Calculated properties

r²SCAN+rVV10 run on Ta_4 on ML 1T-HfS2, most stable cluster geometry obtained, surface reaction not included (remark: this method missed its lab check; rests on an intact structure that is metastable against reacting with the surface) finished: binding energy per atom relative to isolated adatoms (positive = bound) = 0.45 eV, formation energy per atom relative to the bulk metal = 2.67 eV, per-atom atomisation energy of the adsorbed cluster into gas-phase atoms, leaving the clean slab = 5.63 eV, energy to split into supported clusters of 2 and 2 atoms = 3.36 eV
rev-vdW-DF2 run on cluster of 4 In atoms on Si(111) terminated by a single H on each top Si atom, most stable cluster geometry obtained, surface reaction not included (remark: the same calculation in r2SCAN+rVV10 missed its lab check; a larger cell may hold a lower, longer shape; rests on an intact structure that is metastable against reacting with the surface) finished: binding energy per atom relative to isolated adatoms (positive = bound) = 0.66 eV, dissociation energy for loss of one atom as an isolated adatom = 1.40 eV, per-atom atomisation energy of the adsorbed cluster into gas-phase atoms, leaving the clean slab = 1.45 eV, energy to split into supported clusters of 2 and 2 atoms = 1.79 eV